DFT (PBE) run on ordered Sc0.5Al0.5N [P4/mmm], (110) face, 6.5 Å thick film finished: ionization energy = 3.6 eV
r2SCAN meta-GGA run on TiHfN [Cmmm], neutral Ti-on-Hf antisite, 24-site supercell finished: density of states within about 0.4 eV of the Fermi level = 0.452 states/eV per atom
DFT (PBEsol) run on ordered AlP0.2As0.8 [Cm], (010) face, 6.0 Å thick film finished: mean distance to the nearest neighbour = 2.409 Å, distance between the film's outermost nuclei = 4.482 Å, shortest distance between two atoms = 2.330 Å
MACE-MPA-0 (machine-learned potential) run on GaIn2Te2Se [P3m1], Zn replacing Ga, 1 in every 4 substituted finished: substitution energy = 0.1 eV